Calculated properties

Task: estimate the PET-OMat-S (machine-learned potential) result for MoAl$_{2}$B$_{2}$ (molybdenum aluminum boride) in Imm2.
Answer: lowest optical phonon at the zone centre (negative if imaginary) 163.3 cm⁻¹

Q: What does PET-MAD-S 1.6 (machine-learned potential) give for In6N5P in Cm?
A: The lowest optical phonon at the zone centre (negative if imaginary) is 62.08 cm⁻¹.